Calculated properties

DFT (PBEsol) predicts that LaRhAl4Si2 (No. 123) has a bulk modulus B_0 of 107 GPa.